First-principles data

| crystal | symmetry | functional | computed bandgap [eV] |
|---|---|---|---|
| Sc₂GaP | #63 | r²SCAN | 0.00 |
| C₁₀H₁₃N₃O₇ | #4 | HSE | 3.88 |
| TlPuTiCl6 | C2/c | r2SCAN+U+rVV10 | 0.75 |
| AgRhSe₂ | #12 | r²SCAN | 0.29 |